Computed values

At the r2SCAN meta-GGA level, a neutral Ga-on-Co antisite defect in Ga3Co3Ge (R-3m, No. 166) (cell size N_atoms = 28) shows an average outward relaxation of the first-neighbor shell around the defect of 0.112 Å and a largest displacement of a host atom of 0.179 Å.
At the r2SCAN meta-GGA level, In substituting for Sn (12-fold site) in Sn3Y2Sb (I4_1/amd, No. 141) (1 of 12 replaced) shows a substitution energy E_sub of 0.3 eV.
At the HSE06 hybrid DFT level, Cu substituting for Pt in PtSrBa (F-43m, No. 216) (1 of 8 replaced) (remark: doubtful: it includes the strain energy of another functional's geometry) shows a substitution energy E_sub of 2.1 eV.
At the GGA-PBEsol level, In substituting for Pd (13-fold site) in Pd4Rh2La2B (P4/mmm, No. 123) (1 of 16 replaced) shows a D(E) averaged from about 0.4 eV below to about 0.4 eV above EF of 0.122 states/eV per atom.